First-principles data

A substitutional Hg impurity at the Cd site (site 2 of 4) in Cd₄Zn₂S₃Te₃ [P3m1] (1 out of 12) was studied in DFT-LDA (remark: doubtful: it includes the strain energy of another functional's geometry), where its energy of substitution equals 0.7 eV.
Within HSE06+D3(BJ), a substitutional Lu impurity at the Sb site in alpha-antimony(III) telluride (1 out of 14) is found to have an energy of substitution of -3.5 eV.
Within rVV10, Mo substituting for Zr in Hf2ZrS3Se3 [R3] (1 in 4) is found to have an energy of substitution of 3.7 eV.
Within HSE06 hybrid DFT, C substituting for B (next to 2 B) in W3RhB3 [Cmcm] (1 in 18) is found to have an energy of substitution of 2.6 eV.
Within DFT (PBEsol), a substitutional In impurity at the Pb site (site 1 of 2) in Pb₃S₂Te [C2/c] (1 out of 18) (remark: doubtful) is found to have an energy of substitution of 0.4 eV.
Within PET-OMat-S (machine-learned potential), a substitutional Fe impurity at the Pt site (next to 8 Cr and 4 Pt) in Cr₅Pt₃ [Cmmm] (1 out of 12) is found to have an energy of substitution of 0.6 eV.
A substitutional Zn impurity at the Ga site (site 3 of 3) in ScRh₆Ga₅ [C2/m] (1 out of 15) was studied in r2SCAN meta-GGA, where its energy of substitution equals 0.0 eV.
A substitutional Sc impurity at the As site (6-fold site) in As₂Se₃ (arsenic selenide) [C2/m] (1 out of 12) was studied in r2SCAN+D3(BJ), where its energy of substitution equals -4.6 eV.
A substitutional Fe impurity at the Mn site in MnCo₂Al₄ [R3̄m] (1 out of 6) was studied in PET-OMat-S (machine-learned potential), where its energy of substitution equals 0.2 eV.
A substitutional Na impurity at the Ca site (14-fold site) in Ca₅As₃ [P6₃/mcm] (1 out of 20) was studied in GAM (remark: doubtful: it includes the strain energy of another functional's geometry), where its energy of substitution equals 0.7 eV.
Within MACE-MPA-0+D3(BJ) (machine-learned potential), a substitutional Cd impurity at the Cu site in AgCu₂PS₄ [I4̄2m] (1 out of 8) is found to have an energy of substitution of 0.1 eV.
Within HSE06 hybrid DFT, a substitutional In impurity at the Zn site in Cu₂ZnSiSe₄ (copper zinc silicon selenide) [I4̄2m] (1 out of 4) (remark: doubtful: it includes the strain energy of another functional's geometry) is found to have an energy of substitution of 1.5 eV.